DFT results

At the PBEsol on HSE06 geometries level, Fe at the Si position (Fe_Si) in 4H-silicon carbide in P63mc (4H polytype, charge -2, spin 2, on the hexagonal site of Si, about Cs symmetry, nucleus: Si with 4 C at 1.82 to 1.91 Å, 3.07 Å from the atom with the most spin, mean of 2 alike, the lower in isotropic coupling's size of 2 such) (remark: sensitive to the k-mesh) shows a net unpaired spin inside the atomic Voronoi polyhedron of 0.021 electrons. According to binary-encounter-Bethe (BEB) theory on Hartree-Fock orbitals with an ωB97M-V threshold, gaseous MoHF2 (name: difluorohydridomolybdenum) (remark: not checked against measurements; Hartree-Fock's electronic state may differ from DFT's) has a peak value of the total electron ionisation cross-section Q_ion of 6.53 Å² and an energy of the electron-impact ionisation cross-section maximum of 98 eV.